First-principles data

| Formula | Case | Theory | Remark | Result |
|---|---|---|---|---|
| hydroxylated anatase TiO2(001), with 4.7 terminal OH per nm² | P atom (bonded to 3 O and C) of intact adsorbed BuPO3H2, coverage 0.78 per nm² | HSE06 ΔSCF on r²SCAN+rVV10 geometries | its lab check passed, but had no case like this; the real surface's full reconstruction is left out | core-level P 2p3/2 binding energy (from the vacuum level of the adsorbate-free surface, calibrated to one measured line) 139.32 eV |
| SiO2 on Si3N4 | added P atom (bonded to 3 N at 1.70 to 1.76 Å; 2.1 Å into the amorphous Si3N4 from the interface) at a Si dangling bond (backed by three N) with P in place of the Si (charge 0; 2.1 Å into the amorphous Si3N4 from the interface) in a stack | r²SCAN ΔSCF on HSE06 geometries | atoms' shifts narrowly missed their lab check; one small model of the interface | core-level P 2p3/2 binding energy (from the valence band maximum of amorphous Si3N4, calibrated to one measured line) 130.71 eV |
| clean InP(110) surface | surface P atom (bonded to 3 In, and to Hf of the adsorbate; 0.1 Å below the adsorbate-free surface's top heavy atom) beside intact adsorbed Hf(NMe2)4, coverage 0.68 × 10¹⁴ cm⁻² | r²SCAN ΔSCF on r²SCAN+rVV10 geometries | its lab check passed, but had no case like this | core-level P 2p3/2 binding energy (from the vacuum level of the adsorbate-free surface, calibrated to one measured line) 132.92 eV; core-level P 2p3/2 binding-energy shift (relative to the substrate's own line) -0.40 eV; initial-state part of the P 2p3/2 shift (relative to the substrate's own line) -0.59 eV; final-state (screening) part of the P 2p3/2 shift (relative to the substrate's own line) 0.19 eV |
| (001)Ge/HfO2 structure | added P atom (bonded to 1 O at 1.69 Å and 2 Ge at 2.40 to 2.44 Å; 0.3 Å into the Ge from the interface) at a Ge dangling bond (backed by two Ge and one O) with P in place of the Ge (charge 0; 0.3 Å into the Ge from the interface) in a stack | HSE06 ΔSCF | atoms' shifts narrowly missed their lab check; one small model of the interface; includes a wider rearrangement of the stack | core-level P 2p3/2 binding energy (from the valence band maximum of Ge, calibrated to one measured line) 130.08 eV |
| hydroxylated (-111) face of monoclinic-phase HfO2 bearing 2.3 terminal and 2.3 bridging OH groups per square nanometer | P atom (in Cl2P; bonded to 2 Cl, and to O of the surface) of reacted PCl3 (split into Cl2P (on Hf and O) and Cl (on Hf)), coverage 0.76 × 10¹⁴ cm⁻² | HSE06 ΔSCF on r²SCAN+rVV10 geometries | its lab check passed, but had no case like this; other products may be lower | core-level P 2p3/2 binding energy (from the vacuum level of the adsorbate-free surface, calibrated to one measured line) 138.09 eV |
| clean GaN(10-10) surface | P atom (bonded to 3 H, and to Ga of the surface) of intact adsorbed PH3, coverage 1.01 × 10¹⁴ cm⁻² | r²SCAN ΔSCF on r²SCAN+rVV10 geometries | its lab check passed, but had no case like this | core-level P 2p3/2 binding energy (from the vacuum level of the adsorbate-free surface, calibrated to one measured line) 136.84 eV |
| SiO2/4H-SiC (polar faces) | added P atom (bonded to 3 C at 1.89 to 1.91 Å; 0.6 Å into the 4H-SiC from the interface at the Si face (0001) of 4H-SiC) at a Si dangling bond (backed by three C) with P in place of the Si (charge 0; 0.6 Å into the 4H-SiC from the interface at the Si face (0001) of 4H-SiC) in a stack | PBEsol ΔSCF on HSE06 geometries | atoms' shifts narrowly missed their lab check; one small model of the interface | core-level P 2p3/2 binding energy (from the valence band maximum of 4H-SiC, calibrated to one measured line) 129.08 eV |